First-principles data

With HSE06, we obtain for Zn3Se2Te (space group C222) a theoretical lowest direct band-gap energy E$_{dir}$ of 2.087 eV. With PET-OMat-S (machine-learned potential), we obtain for half-Heusler HfPtGe (space group F$\bar{4}$3m) (P = 15 GPa) a volume per atom of 18 Å³ per atom. Calculations on CrGeS2 (space group R-3m) with HSE06 (remark: not the ground state) yield a theoretical bandgap energy of 0.0 eV. With PET-OMat-S (machine-learned potential), we obtain for Co$_{3}$SiAl$_{2}$ (space group P4/mmm) a formation energy per atom of -0.6 eV/atom.